First-principles data

Crystal  Space group  Functional  Remark  Result
RuFeRhGa  F-43m, cubic  GGA-PBEsol  without LO-TO splitting  highest zone-center phonon 231 cm⁻¹
Co4Al  C2/m  r²SCAN  -  magnetic moment 1.39 μB per atom